First-principles data

Ni (Fm-3m), interstitial F, ferromagnetic, most stable site, F next to 4 Ni by RPBE → smallest ħω of the three localized F modes in a rigid host lattice 53 meV, F vibrational energy ħω (middle of three modes, frozen host lattice) 53 meV, ħω_max of the three F modes (fixed host) 53 meV
Ru2Al3 (I4/mmm), F hopping between interstitial positions, rate-limiting transition state for 3D diffusion, F with 2 Al and 2 Ru neighbors by DFT-r2SCAN → vibrational quantum of F for the lower of two modes orthogonal to the reaction coordinate (rigid host) 56 meV, upper local-mode energy ħω_⊥ of fluorine transverse to the path (frozen host) 75 meV
Pt (platinum) (Fm-3m), F–vacancy complex, F adjacent to 12 Pt by DFT-r2SCAN (remark: run without spin, though r2SCAN would give the crystal moments) → smallest ħω of the three localized F modes in a rigid host lattice 17 meV, F vibrational energy ħω (middle of three modes, frozen host lattice) 17 meV, ħω_max of the three F modes (fixed host) 17 meV
OsAl (Pm-3m), one F atom captured by the Os monovacancy, F adjacent to 2 Al by DFT-r2SCAN → smallest ħω of the three localized F modes in a rigid host lattice 11 meV, F vibrational energy ħω (middle of three modes, frozen host lattice) 26 meV, ħω_max of the three F modes (fixed host) 36 meV
Ni3Si (trinickel silicide) (Pm-3m), one F atom captured by the Si monovacancy, F adjacent to 12 Ni by DFT-r2SCAN (remark: it has a very soft mode at the vacancy, so its vibrations are rough) → smallest ħω of the three localized F modes in a rigid host lattice 3 meV, F vibrational energy ħω (middle of three modes, frozen host lattice) 3 meV, ħω_max of the three F modes (fixed host) 3 meV
TaSi2 (tantalum disilicide) (P6222), one F atom captured by the Si monovacancy, F adjacent to 1 Si and 1 Ta by DFT-r2SCAN → smallest ħω of the three localized F modes in a rigid host lattice 31 meV, F vibrational energy ħω (middle of three modes, frozen host lattice) 38 meV, ħω_max of the three F modes (fixed host) 41 meV
NiSi (nickel monosilicide) (Pnma), F_i, preferred site, F with 1 Si and 2 Ni as neighbors, host Si displaced from regular lattice positions by DFT-r2SCAN → smallest ħω of the three localized F modes in a rigid host lattice 23 meV, F vibrational energy ħω (middle of three modes, frozen host lattice) 34 meV, ħω_max of the three F modes (fixed host) 77 meV
Ta2N (P-31m), F migration by the interstitial mechanism, at the highest saddle for diffusion in three dimensions, F next to 4 Ta and 3 N by DFT-r2SCAN → vibrational quantum of F for the lower of two modes orthogonal to the reaction coordinate (rigid host) 72 meV, upper local-mode energy ħω_⊥ of fluorine transverse to the path (frozen host) 74 meV